DFT-r2SCAN gives an In atom (bonded to 5 O; 3.35 Å from the defect) at an O vacancy holding two H (charge +2; as one H on metal and a hydroxyl; the missing O was bonded to 2 In and 1 Zn; nearest metals Zn at 1.8 Å, In at 2.2 Å, In at 2.5 Å, In at 3.4 Å and In at 3.4 Å) in non-crystalline In-Zn oxide of metal composition In:Zn = 5:1 (remark: not checked against measurements; a learned potential made the glass; without the cell's charged background, about 0.2 eV higher per unit of positive charge; with the core hole its sign may differ) an initial-state In 1s core-level binding energy shift relative to the In average in the defect-free film of 0.44 eV and an initial-state In 1s core-level binding energy shift relative to the same atom in the defect-free structure of 0.03 eV. DFT-PBEsol gives F at the Cu(111)/Ta<sub>2</sub>N(0001) coincidence interface (trigonal Ta<sub>2</sub>N, Ta-terminated) (Γ = 1/0.72 atoms/nm², 13:9 interface supercell, twisted by 13.9°, Ta<sub>2</sub>N lattice strained -1.2% and -1.2%) (remark: the same calculation in r2SCAN missed its lab check; an idealized interface, with no sites tried inside the Ta2N; the conductor would break within itself first) a Rice-Wang change in work of separation per solute atom, solute on the Ta<sub>2</sub>N fracture surface (negative if embrittling) of -2.97 eV. PBEsol on r2SCAN geometries gives the recoil ejection of HfCl from the surface of chlorinated m-HfO<sub>2</sub>(-111) with 2.3 singly coordinated and 6.9 bridging Cl per nm² (HfCl with its bridging ligands kicked collectively along the outward normal, 4 Hf–O + 2 Hf–Cl + 2 Cl–Hf bonds to the surface, Hf depth 2.16 Å below the top atom, cell area 1.31 nm², 0 K) (remark: not checked against measurements) a neutral HfCl removal energy at frozen geometry of 18.78 eV. DFT-PBEsol predicts that N-doped Pca2₁ HfO<sub>2</sub> with N substituting on 3.12% of the anion sublattice and compensating O vacancies on 1.56% of O sites (coherent with the polar phase's (001) plane at 0% biaxial strain, in its own energetically preferred orientation, Hf<sub>32</sub>O<sub>61</sub>N<sub>2</sub> simulation cell) (remark: not checked against measurements) has a shortest cell edge in the pseudocubic setting of 5.020 Å, an intermediate pseudocubic lattice parameter of 5.060 Å and a max(a<sub>pc</sub>, b<sub>pc</sub>, c<sub>pc</sub>) of 5.224 Å.